Computed values

We ran HSE06+D3 on C10H15N3S8 (P1, no. 1) and found that its computed smallest direct gap is 2.608 eV.
When Y2ScInN (P4/mmm, no. 123) is calculated with PET-OMat-S (machine-learned potential), the bulk modulus is 90 GPa.